{"compound": "cubic Ti-Ta-Nb-W compound TiTaNbW", "space_group": "F4̄3m, cubic", "method": "r²SCAN", "K0 [GPa]": 192}
{"compound": "trigonal Na₂BaS₂ (sodium barium sulfide)", "space_group": "P3̄m1, trigonal", "method": "r2SCAN+rVV10", "cell volume per atom [Å³ per atom]": 26.7}
{"compound": "Cs2U3RuO12", "space_group": "R-3m", "method": "r²SCAN", "mean net atomic charge of Cs from Bader analysis [e]": 0.92, "mean net atomic charge of U from Bader analysis [e]": 3.01, "mean net atomic charge of Ru from Bader analysis [e]": 2.01, "mean net atomic charge of O from Bader analysis [e]": -1.07}
{"compound": "NiPdSn", "space_group": "P21/m", "method": "r²SCAN", "nickel 3d density of states at the Fermi energy per eV per nickel atom": 0.62, "palladium 4d density of states at the Fermi energy per eV per palladium atom": 0.16, "tin 5s density of states at the Fermi energy per eV per tin atom": 0.074, "tin 5p density of states at the Fermi energy per eV per tin atom": 0.31}